DFT results

Calculations on Li5Cr2V3O10 (P-1) with r2SCAN+U yield a shear modulus of 94 GPa and a Young's modulus (Y) of 230 GPa. Calculations on pyrochlore samarium dititanate with r²SCAN yield a shear modulus of 107 GPa and a Young's modulus (Y) of 272 GPa. With r²SCAN, we obtain for Hf6FeGa2 (P-62m) a shear modulus of 58 GPa and a Young's modulus (Y) of 150 GPa. Calculations on BaPdSi (P213) with r²SCAN yield a shear modulus of 27 GPa and a Young's modulus (Y) of 71 GPa. Calculations on Lu6Te2S (P21/c) with r²SCAN yield a shear modulus of 31 GPa and a Young's modulus (Y) of 79 GPa. With r²SCAN, we obtain for YSc4Zr (Amm2) a shear modulus of 33 GPa and a Young's modulus (Y) of 83 GPa. With r²SCAN, we obtain for potassium tetrachromate (Pc) a shear modulus of 8 GPa and a Young's modulus (Y) of 21 GPa. Calculations on PtZnGe (Pnma) with r²SCAN yield a shear modulus of 39 GPa and a Young's modulus (Y) of 107 GPa.